First-principles data

4H-SiC (space group P63mc), interstitial Fe, 4H polytype, charge +2 | r2SCAN + T-matrix (remark: not checked against measurements; the defect's scattering is probably a little low; a charged defect's resonance can depend on the cell's size) | lowest resonant phonon-scattering frequency (sharp or broad, from the scattering phase shifts): 9.3 THz